{"formula": "(0 1 0) orthorhombic TaCo2B4 surface", "sg": "Immm, #71", "case": "7.8 Å film", "xc": "r2SCAN", "vacuum work function [eV]": 5.04}
{"formula": "TiMo6", "sg": "Fmmm", "case": "(010) surface, 11.1 Å film", "xc": "PBEsol", "vacuum work function [eV]": 4.65}
{"formula": "cubic CaMnF6", "sg": "Fm-3m, #225", "case": "Na(Ca) defect, 1 in 4", "xc": "HSE06", "computed largest energy gap near the Fermi level [eV]": 4.504, "computed HOMO-LUMO energy gap ΔE_HL [eV]": 0.000, "net magnetic moment of the simulation cell (spin only) [Bohr magnetons]": 11, "maximum spin magnetic moment on a single atom [Bohr magnetons]": 2.860}
{"formula": "(1 0 0) tetragonal ruthenium dioxide surface", "sg": "P4_2/mnm, #136", "case": "11.2 Å film", "xc": "PBEsol", "nearest-neighbor distance averaged over all atoms [Å]": 1.917, "slab thickness d between the centres of the outermost atoms [Å]": 10.88, "separation of the closest pair of atoms [Å]": 1.888}
{"formula": "orthorhombic Ag2CdGeS4", "sg": "Pmn2_1, #31", "case": "C(Ge) defect, 1 in 4", "xc": "r2SCAN", "lattice parameter a [Å]": 7.649, "unit cell dimension b [Å]": 7.017, "unit-cell parameter c [Å]": 6.584, "⟨d_NN⟩ (dopant site, 4-fold coordination) [Å]": 1.863, "relative variation of the volume per atom [%]": -3.923}
{"formula": "thallium oxychloride", "case": "Br(Cl) defect in a sheet, 1 in 8", "xc": "r2SCAN", "substitution energy E_sub [eV]": 0.18}
{"formula": "(0 0 1) monoclinic Ba4TeI4 surface", "sg": "C2/m, #12", "case": "10.3 Å film", "xc": "BLYP", "computed energy gap [eV]": 0.00}
{"formula": "ZrTiSe2Te2", "sg": "Pm", "case": "sheet, 1 layer", "xc": "HSE06+D3(BJ)", "computed energy gap [eV]": 0.00}
{"formula": "monoclinic RbBeI3", "sg": "C2/m, #12", "case": "neutral V(Rb) defect, 30-atom cell, from the pure elements", "xc": "MACE-MPA-0 (machine-learned potential)", "formation energy E_f [eV]": 3.18}
{"formula": "(0 1 0) monoclinic Mg2PtAg3O6 surface", "sg": "C2/m, #12", "case": "13.8 Å film", "xc": "PBEsol", "surface energy per unit area [J/m2]": 0.92}
{"formula": "KCaAs", "sg": "P4/nmm", "case": "neutral As vacancy, 24-atom cell", "xc": "r2SCAN", "mean radial displacement of the defect's first coordination shell (positive outward) [Å]": -0.063, "largest atomic shift in the host crystal [Å]": 0.236}
{"formula": "monoclinic BaIrRhGa5", "sg": "C2/m, #12", "xc": "MACE-MPA-0 (machine-learned potential)", "formation energy per atom [eV atom⁻¹]": -0.53}